First-principles data

[DFT-HSE06] monoclinic HfO2, (C_O–F_i) defect complex (remark: C_O–F_i can rearrange into a lower defect; F_i can rearrange into a lower defect): Eb for C_O^+ + F_i^- → (C_O-F_i)^0 (energy cost of separating the pair) = 1.84 eV, Eb for C_O^2- + F_i^- → (C_O-F_i)^3- (energy cost of separating the pair) = -0.17 eV